Computed values

Calculations on neutral interstitial carbon in trigonal HfZrCSb (space group #164) (32-atom cell) with r2SCAN+SOC yield a density of states within about 0.4 eV of the Fermi energy of 0.424 states/eV per atom.
Calculations on a chromium-for-aluminum substitution in zinc-blende aluminum nitride (1 in 27) with PBEsol yield a ΔE$_{sub}$ of 3.53 eV.
Calculations on orthorhombic Ca$_2$MgS$_3$ (space group #71) with PET-OMat-S+D3(BJ) (machine-learned potential) yield a bulk modulus B of 66 GPa.
Calculations on tetragonal EuFe$_2$P$_2$ (101) (space group #139) (10.6 Å film) with r²SCAN (remark: doubtful) yield a maximum local spin moment of 6.794 μ_B.
Calculations on tetragonal Cs$_2$GeCl$_5$Br (space group #107) with r²SCAN yield a V/N of 31.6 Å3/atom.
With r²SCAN, we obtain for Sn substituting for Si in CrMnIrSi (space group F-43m) (1 in 8) a lattice parameter along the a axis of 6.086 Å, an average distance from the impurity site to the 8 nearest atoms of 2.736 Å and an atomic volume change ΔΩ/Ω$_0$ of 2.066 %.
Calculations on a nickel-for-copper substitution (site 2 of 3) in rhombohedral AgCu (space group #166) (20% Ni) with LDA yield a density of states within about 0.4 eV of the Fermi energy of 0.459 states/eV per atom, a spin polarization near the Fermi level of -9.12 %, a total spin moment m$_s$ of the cell of 0.163 μ_B and a maximum local spin moment of 0.169 μ_B.
Calculations on monoclinic Al$_3$BP$_4$ (space group #8) with GFN1-xTB (tight binding) yield a bulk modulus B of 84 GPa.
Calculations on orthorhombic Ti$_3$MoCo$_2$ (space group #65) with optPBE-vdW (remark: doubtful: it includes the strain energy of another functional's geometry) yield an E$_{form}$ of -0.34 eV/atom.
With r²SCAN, we obtain for the (010) surface of Au2GaSn2 (space group Cmc21) (6.5 Å film) (remark: doubtful: the k-mesh, or the interpolation on it, may be too coarse) a work function φ of 4.19 eV.
With r²SCAN, we obtain for hexagonal CoV (space group #194) a magnetic moment of 0.31 μB/atom.
Calculations on tetragonal Ta$_2$WMo$_3$N$_4$ (110) (space group #99) (6.4 Å film) with r²SCAN yield a surface energy σ of 2.34 J/m^2.
Calculations on Sn5PbO8 (space group P2/m) with HSE06 yield an absorption edge at α = 10 μm⁻¹ of 2.194 eV, a reflectivity at 589 nm of 20.20 %, an index of refraction at 589 nm of 2.561, an optical extinction coefficient at a wavelength of 589 nm of 0.394, an index of refraction at 193 nm of 2.234 and an optical extinction coefficient at a wavelength of 193 nm of 1.349.
With r²SCAN, we obtain for a tin-for-antimony substitution (next to 4 Ga and 2 Sb) in orthorhombic In$_2$Ga$_3$Sb$_5$ (space group #22) (1 in 15) a density of states within about 0.4 eV of the Fermi energy of 0.382 states/eV per atom.
With r²SCAN, we obtain for rhombohedral LiTl$_2$TiCl$_6$ (10$\bar{1}$0) (space group #148) (6.0 Å film) a surface energy σ of 0.21 J/m^2.
Calculations on tetragonal Ti$_5$Au$_2$Al (100) (space group #139) (6.0 Å film) with HSE06 yield a density of states within about 0.2 eV of the Fermi energy of 0.561 states/eV per atom.
Calculations on trigonal CoPt$_2$O$_6$ (11$\bar{2}$0) (space group #162) (10.2 Å film) with HISS (remark: doubtful) yield a theoretical E$_g$ of 0.96 eV.
Calculations on tetragonal ScFeSi (space group #139) with MACE-MPA-0 (machine-learned potential) yield an E$_{form}$ of -0.63 eV/atom.
Calculations on monoclinic In$_2$Sn (001) (space group #12) (13.0 Å film) with PBEsol (remark: doubtful) yield a density of states within about 0.2 eV of the Fermi energy of 0.468 states/eV per atom.
With HSE06+D3(BJ), we obtain for a 2D sheet of orthorhombic Cr$_2$Te$_2$BrI (space group #25) (1 layer) (remark: doubtful: it includes the strain energy of another functional's geometry) an E$_{form}$ of -0.74 eV/atom.
Calculations on Ge substituting for Al in Y2Pt3Al (space group P63/mmc) (25% Ge) with r²SCAN yield a density of states within about 0.4 eV of the Fermi energy of 0.433 states/eV per atom.
With r2SCAN+SOC, we obtain for hexagonal BaPdP (11$\bar{2}$0) (space group #187) (6.2 Å film) a density of states within about 0.2 eV of the Fermi energy of 0.879 states/eV per atom.
Calculations on a neutral vacant ruthenium site (8-fold site) in tetragonal Ru$_3$CoAl$_4$ (space group #123) (32-atom cell) with HSE06 yield a density of states within about 0.4 eV of the Fermi energy of 0.427 states/eV per atom.
Calculations on tetragonal CoNi$_4$Cu (101) (space group #123) (7.2 Å film) with HSE06 (remark: doubtful: it includes the strain energy of another functional's geometry) yield a surface energy σ of 1.39 J/m^2.
Calculations on a neutral vacant cobalt site in rhombohedral BaCoS$_2$O$_8$ (space group #148) (48-atom cell, from the pure elements) with r2SCAN+rVV10 yield a formation enthalpy of 4.71 eV.
Calculations on a neutral vacant aluminum site (site 1 of 2) in orthorhombic Co$_2$NiCuAl$_4$ (space group #38) (32-atom cell, from the pure elements) with r²SCAN yield a formation enthalpy of 1.62 eV.
With r²SCAN, we obtain for rhombohedral SrCa$_8$Bi$_6$ (10$\bar{1}$1) (space group #148) (14.8 Å film) an E$_{vac}$ − E$_{CBM}$ of 2.63 eV.
Calculations on Ba2AuAg3Sn4 (space group P-4m2) with r²SCAN yield a lattice parameter along the a axis of 4.843 Å and a c lattice constant of 11.40 Å.
Calculations on Bi substituting for As (site 2 of 3) in InGa6As7 (space group R3) (1 in 14) with LDA (remark: doubtful: it includes the strain energy of another functional's geometry) yield a ΔE$_{sub}$ of 1.03 eV.
With MS-PBEl, we obtain for a (100) film of BaAuSn (about 10 Å thick (on the ordered crystal's own axes), with Pb for the outermost Sn) a work function φ of 3.00 eV.
With PET-MAD-S 1.6 (machine-learned potential), we obtain for a neutral vacant tungsten site (site 1 of 4) in tetragonal V$_5$W$_{11}$ (space group #123) (32-atom cell, W-rich) a formation enthalpy of 4.31 eV.
With LDA, we obtain for a substitutional germanium dopant in cubic gold (Au) (space group #229) (1 in 32) a density of states within about 0.4 eV of the Fermi energy of 0.295 states/eV per atom.